Calculated properties

Task: estimate the optB86b-vdW result for Al2Te3 bilayer (α-In2Se3 type) with the upper layer fourfold side down on the lower layer fourfold side up, sliding from AcBbA BcCaB to AcBbA CaAbC (sites lettered from the bottom, anions in capitals) (remark: not checked against measurements; sensitive to the choice of valence shells).
Answer: line energy of a shear domain wall in the Frenkel-Kontorova model 0.703 eV/nm, γDW (tensile, Frenkel-Kontorova) 1.227 eV/nm and tensile domain-wall width w from the Frenkel-Kontorova (FK) model 7.07 nm

Task: estimate the r2SCAN+rVV10 result for MoSSe bilayer on the AbA BcB-to-AbA CaC sliding path, upper layer Se-Mo-S and lower layer S-Mo-Se (bottom to top) (at -2% biaxial strain, sites lettered from the bottom, anions in capitals) (remark: not checked against measurements).
Answer: line energy of a shear domain wall in the Frenkel-Kontorova model 0.867 eV/nm, γDW (tensile, Frenkel-Kontorova) 1.396 eV/nm and tensile domain-wall width w from the Frenkel-Kontorova (FK) model 7.62 nm

Task: estimate the optB86b-vdW result for a bilayer of ZrSSe (Se-Zr-S from the bottom) on ZrSSe (S-Zr-Se from the bottom) sliding from AbC AcB to AbC BaC stacking (sites lettered from the bottom, anions in capitals) (remark: not checked against measurements; sensitive to the choice of valence shells).
Answer: line energy of a shear domain wall in the Frenkel-Kontorova model 0.654 eV/nm, γDW (tensile, Frenkel-Kontorova) 1.035 eV/nm and tensile domain-wall width w from the Frenkel-Kontorova (FK) model 6.67 nm